DFT results

With r2SCAN+rVV10, we obtain for an F atom (bonded to Ir of the surface; one of 2 alike) of the adsorbed product of the step WF5* → WF4* + F* (earlier: WF6 dissociates at its bond to F) on clean Ir(111) (adsorbate coverage of 0.98 per nm²) (remark: the product may have lower forms) a bond length F-Ir (to the surface) of 1.93 Å and a height above the adsorbate-free surface's top heavy atom of 2.0 Å.